Calculated properties

AlN₃Sc₂ [P3̄m1], (101̄0) slab, thickness t = 5.4 Å by PW91 → EA 3.14 eV
K4PtPd [R-3m], (11-20) surface, 10.7 Å film by HSE06@PBE → EA 1.98 eV
SbPO₄ (antimony phosphate) [P2₁/m], freestanding sheet, 2-layer slab by PBE+D3(BJ) → EA 2.43 eV
CdMnS2 [R3m], (11-20) surface, 6.1 Å film by PBEsol (remark: not the ground state) → EA 4.47 eV
InTe (indium monotelluride) [R3m], freestanding sheet, 1-layer slab by revPBE+D3(BJ) → EA 3.66 eV
MgO₂Zn [R3̄m], (101̄0) slab, thickness t = 5.3 Å by PBE → EA 3.80 eV
BiSbSeTe₂ [Cm], (010) slab, thickness t = 6.4 Å by PBEsol → EA 4.41 eV
columbite titanium dioxide, (001) slab, thickness t = 7.3 Å by PBE+U → EA 4.15 eV [measured: TiO2 (phase not stated): electron affinity 4.2 eV (approximate, solar cell photoanode)]